formula & space group & theory & result \\
\hline
Y3Co2Ga9 & Immm & r2SCAN & yttrium 4d density of states at the Fermi energy per eV per yttrium atom 0.25; cobalt 3d density of states at the Fermi energy per eV per cobalt atom 0.42; gallium 4s density of states at the Fermi energy per eV per gallium atom 0.014; gallium 4p density of states at the Fermi energy per eV per gallium atom 0.094 \\
PtCuZn & Imm2 & r2SCAN & shortest Pt–Cu bond length 2.64 Å; shortest Cu–Zn bond length 2.65 Å \\
Rb2(AsF6)Br & C2/m & r2SCAN & Rb 4p orbital occupancy per atom 6.0; occupied Rb 4p band centre relative to the VBM -9.18 eV; As 4s orbital occupancy per atom 0.6; occupied As 4s band centre relative to the VBM -11.59 eV; As 4p orbital occupancy per atom 0.9; occupied As 4p band centre relative to the VBM -7.79 eV \\
AgAuF6 & P312 & HSE06 & calculated direct gap E$_{g}$^dir 1.54 eV; calculated E$_{g}$^SOC 1.45 eV; calculated direct band gap with SOC 1.51 eV \\